Calculated properties

BaZn2Sn (space group R-3m) was studied in PBEsol, where its product of resistivity and electron mean free path in the ab plane equals 13.15 10⁻¹⁶ Ω m², its ρλ along the c-axis equals 16.37 10⁻¹⁶ Ω m², its Poisson's ratio (Voigt–Reuss–Hill average) equals 0.321, its longitudinal sound velocity vl (polycrystalline) equals 3.105 km s⁻¹, its shear sound speed (polycrystalline) equals 1.594 km s⁻¹ and its θD from the mean sound velocity equals 179.4 K.
Within PBEsol, SrHfF6 (space group R-3m) is found to have a softest optical mode frequency at q = 0 (negative if unstable) of -55.92 cm^-1, an average high-frequency dielectric constant of 2.430, a mean long-wavelength refractive index of 1.559 and a birefringence Δn (ne − no) of 0.027.
TiPtSi (space group P6_3mc) (in the unit cell of TiCoSi) was studied in r2SCAN, where its intrinsic resistivity at 300 K equals 37 micro-ohm cm.
Within r2SCAN, Sn2PbSiO8 (space group C2/m) (on the lattice of Sn2GeSiO8) is found to have a mean nearest-neighbour distance of 1.853 Å and an average nearest-neighbor distance at the 6-coordinate Pb site of 2.091 Å.
Within HSE12s, In3AlAs4 (space group R3m) (+2.4% uniaxial strain along [11-20]) is found to have an average volume per atom of 27 Å³ per atom.
Pt3Ni2Au (space group P4/mmm) was studied in PET-OMat-S (machine-learned potential) (remark: without LO-TO splitting), where its highest optical phonon frequency at Γ equals 234 cm^-1.
CaSnTe2 (space group R-3m) was studied in mBEEF, where its calculated Eg^dir equals 1.398 eV.
Within OFR2, MgZn4SeTe4 (space group R3m) (at 1 GPa) is found to have an average volume per atom of 27 Å³ per atom.
Na2PbHgCl6 (space group R3) (-0.75% strain applied along the [1-100] axis) was studied in SOGGA, where its calculated Eg^dir equals 2.623 eV.
Within DD-RSH-CAM, Ca4CdTe5 (space group I4/mmm) is found to have a calculated Eg^dir of 1.696 eV.
Within LDA, dinitrogen oxide (N2O) (space group Pnma) (at 4 GPa) is found to have a calculated band gap of 4.9 eV.
ordered CaCd0.5Zn0.5Te2 (space group I-4) was studied in PBEsol, where its me* equals 0.23 m0.
Al4NAs2Sb (space group I-4) was studied in PET-MAD-S 1.6 (machine-learned potential) (remark: without LO-TO splitting), where its highest optical phonon frequency at Γ equals 552 cm^-1.
Within r2SCAN, Cd5ZnSe3Te3 (space group P3m1) is found to have a formation energy of -0.6 eV/atom.
Within HSE06, Y2CuAgC (space group P4/mmm) is found to have a calculated band gap of 0.0 eV.
ordered AuIn0.5Al0.5SSe (space group P1) was studied in HISS, where its bulk modulus equals 27 GPa.
Within AM05, LaY2NC2 (space group P-3m1) (ε_biax = +1% in the (0001) plane) is found to have an electronic DOS in a window of about ±0.2 eV centered on the Fermi energy of 1.069 states/eV per atom, a strain energy per atom of 2.504 meV per atom and an average in-plane normal stress (+ tensile, − compressive) of 2.182 GPa.
tin(IV) oxide (SnO2) (space group P2_1) was studied in N12 (remark: doubtful: this method may have relaxed the cell to another structure than the given one), where its calculated band gap equals 2.3 eV. In experiments on SnO2 (phase not stated), the band gap is 3.6 eV (macroscopic bulk).
ordered Ba0.5Sr0.5CdSi0.75Ge0.25 (space group I4mm) was studied in HSE06, where its average volume per atom equals 27 Å³ per atom.
Ca2AlSi3 (space group Imm2) was studied in r2SCAN, where its intrinsic resistivity at 300 K equals 34 micro-ohm cm.
Ag3PO4 (space group P-3m1) (+1% uniaxial strain along [11-20], other dimensions held) was studied in r²SCAN+D4, where its strain energy per atom equals 0.615 meV per atom and its σ (uniaxial, tension positive) equals 1.431 GPa.
ZrSnPt3Se10 (space group P3m1) (at 1.5 GPa) was studied in r²SCAN+rVV10, where its electronic DOS in a window of about ±0.4 eV centered on the Fermi energy equals 0.158 states/eV per atom.
Within LDA, YAl (space group Cmcm) is found to have an electronic DOS in a window of about ±0.2 eV centered on the Fermi energy of 1.186 states/eV per atom and an average Fermi velocity of 2.669 10⁵ m/s.
Within HSEsol, CaPb2WO6 (space group C2/m) is found to have a directional harmonic mean hole mass ⟨1/mh*⟩⁻¹ of 0.670 m0, a Voigt–Reuss–Hill shear modulus of 40.25 GPa, an aggregate Young's modulus Y (VRH) of 108.1 GPa, a highest phonon frequency at q = 0 for the cell used in the calculation of 838.4 cm^-1, a Poisson's ratio (Voigt–Reuss–Hill average) of 0.343 and a longitudinal sound velocity vl (polycrystalline) of 4.370 km s⁻¹.